DFT results

coesite (SiO2) by r2SCAN → formation energy -3.01 eV per atom; vs measured: formation enthalpy -216.4 kcal/mol (coesite)
SrAg2F8 in I422 by r2SCAN → formation energy -2.05 eV per atom
NiCuAl3 in P-3m1 by r2SCAN → formation energy -0.46 eV per atom
Zr9O10 in Amm2 by r2SCAN → formation energy -3.00 eV per atom
AlWO4 in C2/m by r2SCAN → formation energy -2.71 eV per atom
ScZrTiReOs2 in P4mm by r2SCAN → formation energy -0.43 eV per atom
BeZnGe2As4 in I-4 by r2SCAN → formation energy -0.23 eV per atom
La3Ti4O12 in Pmm2 by r2SCAN → formation energy -3.56 eV per atom
Ti3NbC3H in R3m by r2SCAN → formation energy -0.88 eV per atom
CdO in Fm-3m by PBEsol → formation energy -1.07 eV per atom; vs measured: formation enthalpy -258.2 kJ/mol (monteponite)
Ca3MgHf3ZrO12 in P1 by r2SCAN → formation energy -3.55 eV per atom
ScMn2SiC in Cmcm by r2SCAN → formation energy -0.45 eV per atom